perovskite SrZrO3 with 1 Zn for Sr in 8 formula units, stress-free, space group Pm, pseudocubic axes a ≤ b ≤ c by r2SCAN+rVV10 (remark: this method missed its lab check; the cell is polar, so this may be a frozen ferroelectric's response) => soft-mode frequency along a 226 cm-1, soft-mode frequency along b 201 cm-1, soft-mode frequency along c 205 cm-1, soft-mode share of the ionic permittivity along a 0.28, soft-mode share of the ionic permittivity along b 0.19, soft-mode share of the ionic permittivity along c 0.20
rutile TiO₂ codoped with 1 Ga_Ti and 1 Sb_Ti per 16 f.u., lowest-energy ordering among those sampled, stress-free, SG Fmm2, parent rutile axes labelled so that a ≤ b by DFT (LDA) (remark: the same calculation in r2SCAN+rVV10 missed its lab check; the cell is polar, so this may be a frozen ferroelectric's response; undoped rutile TiO2 comes out much too soft) => soft-mode frequency along a 63 cm-1, soft-mode frequency along b 63 cm-1, soft-mode frequency along c 77 cm-1, soft-mode share of the ionic permittivity along a 0.23, soft-mode share of the ionic permittivity along b 0.23, soft-mode share of the ionic permittivity along c 0.32
BaTiO₃ perovskite, Ba site shared with 1 Bi and 1 K per 8 formula units, lowest-energy configuration found, zero stress, space group Cm, pseudocubic axes with a ≤ b ≤ c by r2SCAN+rVV10 (remark: this method missed its lab check; functionals give different space groups; the cell is polar, so this may be a frozen ferroelectric's response) => soft-mode frequency along a 48 cm-1, soft-mode frequency along b 48 cm-1, soft-mode frequency along c 158 cm-1, soft-mode share of the ionic permittivity along a 0.46, soft-mode share of the ionic permittivity along b 0.46, soft-mode share of the ionic permittivity along c 0.10
SrTiO₃-based perovskite alloy with 6 Ba on the Sr sublattice and 6 Hf on the Ti sublattice per 8 formula units, monoclinic Cm, one special quasirandom structure, stress-free, pseudocubic axes a ≤ b ≤ c by DFT-PBEsol (remark: the same calculation in r2SCAN+rVV10 missed its lab check; the cell is polar, so this may be a frozen ferroelectric's response; omits the quantum motion that keeps real SrTiO3 non-polar) => soft-mode frequency along a 157 cm-1, soft-mode frequency along b 157 cm-1, soft-mode frequency along c 65 cm-1, soft-mode share of the ionic permittivity along a 0.11, soft-mode share of the ionic permittivity along b 0.11, soft-mode share of the ionic permittivity along c 0.19
perovskite BaZrO₃ with 2 Bi substituting for Ba and 1 Ba vacancy per 8 formula units, stress-free P4mm structure, most stable ordering found, pseudocubic frame with a ≤ b ≤ c by r2SCAN+rVV10 (remark: this method missed its lab check) => soft-mode frequency along a 134 cm-1, soft-mode frequency along b 134 cm-1, soft-mode frequency along c 234 cm-1, soft-mode share of the ionic permittivity along a 0.21, soft-mode share of the ionic permittivity along b 0.21, soft-mode share of the ionic permittivity along c 0.30
perovskite BaZrO3 with 1 Al for Zr and 1 Ta for Zr in 8 formula units, lowest arrangement found, stress-free, space group P4/m, pseudocubic axes a ≤ b ≤ c by DFT (LDA) (remark: the same calculation in r2SCAN+rVV10 missed its lab check; its symmetry isn't settled) => soft-mode frequency along a 113 cm-1, soft-mode frequency along b 113 cm-1, soft-mode frequency along c 114 cm-1, soft-mode share of the ionic permittivity along a 0.61, soft-mode share of the ionic permittivity along b 0.61, soft-mode share of the ionic permittivity along c 0.63
perovskite cell of 8 CaTiO₃ units with 1 of its titanium atoms replaced by cerium, unstressed, P1 symmetry, axes ordered a ≤ b ≤ c (pseudocubic) by r2SCAN+rVV10 (remark: this method missed its lab check; the cell is polar, so this may be a frozen ferroelectric's response) => soft-mode frequency along a 111 cm-1, soft-mode frequency along b 111 cm-1, soft-mode frequency along c 119 cm-1, soft-mode share of the ionic permittivity along a 0.18, soft-mode share of the ionic permittivity along b 0.20, soft-mode share of the ionic permittivity along c 0.12
perovskite cell of 8 SrHfO₃ units with 1 of its strontium atoms replaced by zinc, stress-free, space group Pm, pseudocubic axes a ≤ b ≤ c by r2SCAN+rVV10 (remark: this method missed its lab check) => soft-mode frequency along a 229 cm-1, soft-mode frequency along b 190 cm-1, soft-mode frequency along c 189 cm-1, soft-mode share of the ionic permittivity along a 0.16, soft-mode share of the ionic permittivity along b 0.14, soft-mode share of the ionic permittivity along c 0.26
rock-salt MgO with 4 Cd for Mg in 16 formula units, one quasi-random cell, stress-free, space group P1, pseudocubic axes a ≤ b ≤ c by DFT (LDA) (remark: the same calculation in r2SCAN+rVV10 missed its lab check) => soft-mode frequency along a 319 cm-1, soft-mode frequency along b 157 cm-1, soft-mode frequency along c 273 cm-1, soft-mode share of the ionic permittivity along a 0.10, soft-mode share of the ionic permittivity along b 0.10, soft-mode share of the ionic permittivity along c 0.14
defective CaTiO₃ in the perovskite structure with 1 O vacancy and 1 Ti-site Zn per 8 f.u., most stable configuration found, fully relaxed, P1 symmetry, pseudocubic a ≤ b ≤ c by DFT-PBEsol (remark: the same calculation in r2SCAN+rVV10 missed its lab check; the cell is polar, so this may be a frozen ferroelectric's response) => soft-mode frequency along a 94 cm-1, soft-mode frequency along b 77 cm-1, soft-mode frequency along c 53 cm-1, soft-mode share of the ionic permittivity along a 0.32, soft-mode share of the ionic permittivity along b 0.53, soft-mode share of the ionic permittivity along c 0.29
rutile TiO₂ codoped with 3 Sb_Ti and 1 Li_Ti per 16 f.u., lowest in energy of the arrangements tried, relaxed to σ_ij = 0, C2 space group, indexed on the ideal rutile cell with a ≤ b by DFT (LDA) (remark: the same calculation in r2SCAN+rVV10 missed its lab check; the rutile cell can't hold a distortion that may lower it; undoped rutile TiO2 comes out much too soft) => soft-mode frequency along a 65 cm-1, soft-mode frequency along b 65 cm-1, soft-mode frequency along c 102 cm-1, soft-mode share of the ionic permittivity along a 0.41, soft-mode share of the ionic permittivity along b 0.44, soft-mode share of the ionic permittivity along c 0.13